FePtNi6 (space group Fm-3m), neutral Ni-on-Pt antisite, 32-atom cell by r2SCAN -> density of states within about 0.4 eV of the Fermi level 0.846 states/eV per atom, spin polarisation near the Fermi level -63.94 %, net spin moment of the cell 31.94 μB, largest spin moment on one atom 3.288 μB
fcc Al by r2SCAN+D4 -> density of states within about 0.4 eV of the Fermi level 0.379 states/eV per atom
C15 HfZn2 (space group No. 227), zirconium substituting for hafnium, 1 of 8 replaced by vdW-DF-cx -> density of states within about 0.4 eV of the Fermi level 0.941 states/eV per atom
RhCo (space group R-3m) by r2SCAN+rVV10 -> density of states within about 0.4 eV of the Fermi level 1.016 states/eV per atom, spin polarisation near the Fermi level -56.90 %, largest spin moment on one atom 2.189 μB
InGa2Sn3 (space group I-4m2) by r2SCAN -> density of states within about 0.4 eV of the Fermi level 0.522 states/eV per atom
Ni6AlSi (space group No. 123) by revTPSS (remark: doubtful) -> density of states within about 0.4 eV of the Fermi level 0.706 states/eV per atom
HfMoC (space group No. 156), oxygen substituting for carbon, 1 of 9 replaced by RPBE -> density of states within about 0.4 eV of the Fermi level 0.527 states/eV per atom
LuRu2Si2 (space group No. 139), germanium substituting for silicon, 1 of 10 replaced by PBE -> density of states within about 0.4 eV of the Fermi level 0.484 states/eV per atom
oP10-FeB4, carbon substituting for boron (7-fold site), 6.25% C-doped by r2SCAN -> density of states within about 0.4 eV of the Fermi level 0.310 states/eV per atom
VMoS2Te2 (space group No. 187) by r2SCAN (remark: doubtful) -> density of states within about 0.4 eV of the Fermi level 0.514 states/eV per atom, spin polarisation near the Fermi level 2.64 %
epsilon-TiH2 (space group No. 139), oxygen substituting for hydrogen, 6.25% O-doped by RPBE -> density of states within about 0.4 eV of the Fermi level 0.462 states/eV per atom
Ag2Ta2S3Te3 (space group No. 38) by PBE -> density of states within about 0.4 eV of the Fermi level 0.187 states/eV per atom